Q: What does r2SCAN on r2SCAN+rVV10 geometries give for intact adsorbed SF6 on hydroxylated m-ZrO2(-111) slab with 4.5 bridge-bonded OH per nm² of surface (adsorption density 0.75 nm⁻²)?
A: The shift of the vacuum level by the adsorbate (relative to the adsorbate-free surface) is -0.16 eV.

Q: What does r2SCAN+rVV10 give for the reaction O-H* + O-InMe2* → (O)2InMe* + CH4 (later ligand exchange; following O-H* + InMe3 → O-InMe2* + CH4; the grafted In is bonded to one O and one OH of the surface) on Si(100)-(2×1), with one OH and one H on each dimer, and every OH on the same side of the row (1.18 nm² cell)?
A: The change in the cell's outward dipole (at the transition state, from the surface before the step) is 0.12 e Å, the Hirshfeld charge of the reacting O atom (at the transition state) is -0.31 e, the Hirshfeld charge of the reacting H atom (at the transition state) is 0.07 e, the Hirshfeld charge of the reacting In atom (at the transition state) is 0.65 e, the Hirshfeld charge of the reacting C atom (at the transition state) is -0.22 e and the change in the cell's outward dipole (after the step, with any gaseous product gone, from the surface before the step) is 0.11 e Å.

Task: estimate the optB86b-vdW result for a bilayer of GaSe-type In2SeTe (Te-In-In-Se from the bottom) on GaSe-type In2SeTe (Se-In-In-Te from the bottom) sliding from AbbA BaaB to AbbA CbbC stacking (sites lettered from the bottom, anions in capitals) (remark: not checked against measurements).
Answer: lattice constant (fixed at the lone layer's) 4.169 Å

Q: What does r²SCAN give for Be(Os) in Os in P6_3/mmc, no. 194 (remark: not checked against measurements)?
A: The solution energy (against bulk Be) is 1.01 eV.

Task: estimate the ωB97M-V//ωB97X-D3(BJ) result for the gas-phase reaction Pt(acac)2 + NH2 → Pt(CH3C(O)CHC(CH2)O)(acac) + NH3 (acac: acetylacetonate) (remark: this method missed its lab check on activation energies).
Answer: activation enthalpy at 298 K (from separated reactants, doublet path) 26.9 kJ/mol

Task: estimate the r2SCAN+rVV10 result for the reaction GeH3SiH3(g) → GeH2SiH3* + H* (dissociative adsorption) at two bonded surface atoms (bare Ge and bare Ge) on H-covered Ge(110) surface, apart from the reacting sites (surface cell area 1.36 nm²) (remark: not checked against measurements).
Answer: adsorption energy before reaction (negative if bound) -0.45 eV and reaction energy (from the separated reactants to the product) -1.84 eV

Q: What does HSE06 ΔSCF on r2SCAN geometries give for an In atom (neighbours O at 2.06, 2.19, 2.21 and 2.39 Å; H at 1.77 Å; nearest metal Zn at 3.18 Å; 1.72 Å from the defect) at an O vacancy holding one H (charge +1; as H on metal; the missing O was bonded to 1 In, 1 Ga and 1 Zn; nearest metals In at 1.7 Å, Zn at 2.1 Å, Ga at 2.4 Å, In at 3.2 Å and In at 3.4 Å) in amorphous In-Ga-Zn-O (In:Ga:Zn = 2:3:1) (remark: not checked against measurements; a learned potential made the glass; includes a lasting rearrangement of the glass; without the cell's charged background, about 0.2 eV higher per unit of positive charge)?
A: The core-level In 3d binding-energy shift (relative to its element's mean in the defect-free film) is 0.35 eV.

Task: estimate the rev-vdW-DF2 result for the Al(CH3)2F* → Al(CH3)2* + F* step on Al-terminated D0₂₃-ZrAl3(110) (remark: this method puts whole depositions too far uphill).
Answer: reaction energy (each species adsorbed separately) 0.26 eV

Q: What does r²SCAN give for O migration by the interstitial mechanism in VC in Fm-3m (at rest O takes a site of C and pushes that atom out) (remark: not checked against measurements; run without spin, though r2SCAN would give the crystal moments; a lower path may have been missed)?
A: The migration barrier for diffusion in three dimensions (without zero-point energy) is 3.94 eV and the migration barrier for diffusion in three dimensions (with zero-point energy) is 3.95 eV.

Task: estimate the HISS result for Hg(Sn) in tetragonal rutile SnO2 (total magnetic moment 1 μB for q = +1 and 2 μB for q = 0) (remark: such values missed their lab check).
Answer: relaxation energy (charge +1, from the geometry of charge 0) 0.92 eV, Huang Rhys factor (charge +1, from the geometry of charge 0) 17, effective phonon energy (charge +1, along the +1/0 configuration coordinate) 47 meV, relaxation energy (charge 0, from the geometry of charge +1) 1.12 eV, Huang Rhys factor (charge 0, from the geometry of charge +1) 22 and effective phonon energy (charge 0, along the +1/0 configuration coordinate) 47 meV

Task: estimate the HSE06 ΔSCF on r2SCAN+rVV10 geometries result for an In atom (in CH4InO; bonded to O and C, and to 2 O of the surface) of the adsorbed product of the step O-InMe2* + H2O → O-InMe(OH)* + CH4 (earlier: InMe3 binds at O-H and loses Me as CH4) on hydroxylated bixbyite In2O3(111), with 3.4 bridging OH per nm² (coverage 0.56 per nm²) (remark: its lab check passed, but had no case like this; the product may have lower forms).
Answer: core-level In 3d5/2 binding-energy shift (relative to the substrate's own line) 1.03 eV

Q: What does r2SCAN+rVV10 give for rock salt ZnO with Y on 8.33% of the cation sites and compensating vacancies on 4.17% of the cation sites (stress-free, one quasi-random Zn42Y4O48 cell) (remark: this method missed its lab check)?
A: The energy relative to the wurtzite phase is 80.8 meV per formula unit.